HNEt2 adsorbed on Si(100)-(2×1), with one Cl on each dimer atom (coverage 0.85 per nm², intact) was studied in rev-vdW-DF2//r2SCAN+rVV10 (remark: not checked against measurements), where its adsorption energy, negative when adsorption is favourable equals -0.33 eV.
BuPO3H2 adsorbed on amorphous SiO2 with 2.1 OSiMe3 and 2.1 OH per nm² (coverage 0.69 per nm², intact) was studied in HSE06-D3//r2SCAN+rVV10 (remark: not checked against measurements; one small patch, and a learned potential made the glass; the surface is metastable, as it has a lower form), where its adsorption energy, negative when adsorption is favourable equals -1.51 eV.
Within RPA+rSE@PBEsol//r2SCAN+rVV10, aniline adsorbed on hydroxylated monoclinic HfO2(-111), with 2.3 terminal OH and 2.3 bridging OH per nm² (molecular adsorbate, areal density 0.76 nm⁻²) (remark: not checked against measurements) is found to have an adsorption energy, negative when adsorption is favourable of -1.76 eV.
MoCl5 adsorbed on Mo(321) precovered with 10.8 O per nm² (1.11 nm² cell) was studied in optB88-vdW//rev-vdW-DF2 (remark: the same calculation in rev-vdW-DF2 missed its lab check on clean surfaces; the layer rearranges into a higher form than its reference, and a lower one may exist; an adsorbed state may be short-lived; it may split as it lands), where its surface binding energy of the adsorbate, Eb (negative if bound) equals -3.21 eV and its adsorption energy relative to that on the clean surface (positive = destabilized) equals 3.69 eV.